DFT results

At the r²SCAN ΔSCF on r²SCAN+rVV10 geometries level, an O atom (in C2H8GaHfO3; bonded to H and Hf; accepting an H bond from O) of the adsorbed product of the step Hf-O-H* + GaMe3 → Hf-O-GaMe2* + CH4 (earlier: HfCl4 binds at O-H and loses Cl as HCl, then H2O replaces the grafted group's Cl with OH, releasing HCl (three times)) on α-cristobalite SiO2(101) surface with 4.9 single silanol groups per nm² (surface concentration Γ = 0.61 nm⁻²) (remark: its lab check passed, but had no case like this; the product may have lower forms) shows an O 1s BE (vs. E_vac of the adsorbate-free surface, one-point calibration to experiment) of 537.75 eV, a ΔBE(O 1s) vs. the substrate peak of -0.22 eV, an initial-state contribution to the substrate-referenced oxygen 1s binding-energy shift of -0.17 eV and a final-state term of ΔEB(O 1s) relative to the substrate peak of -0.05 eV.
At the HSE06 ΔSCF on r²SCAN+rVV10 geometries level, an O atom (bonded to O and Al of the surface) of adsorbed atomic O on clean (0001)-oriented α-Al2O3 surface (surface concentration Γ = 0.73 nm⁻²) (remark: less sure, as electrons probably drifted into a level that the hole pulls down) shows an O 1s BE (vs. E_vac of the adsorbate-free surface, one-point calibration to experiment) of 536.92 eV and a ΔBE(O 1s) vs. the substrate peak of 1.69 eV.
According to PBEsol ΔSCF on r²SCAN+rVV10 geometries, a surface O atom (bonded to H and 2 Hf; donating an H bond to F; 0.1 Å above the adsorbate-free surface's top heavy atom) beside reacted HF (split into F (on Hf) and H (on O)) on clean m-HfO2(-111) (surface concentration Γ = 0.76 nm⁻²) (remark: its lab check passed, but had no case like this; other products may be lower) has an O 1s BE (vs. E_vac of the adsorbate-free surface, one-point calibration to experiment) of 536.84 eV and a ΔBE(O 1s) vs. the substrate peak of 1.18 eV.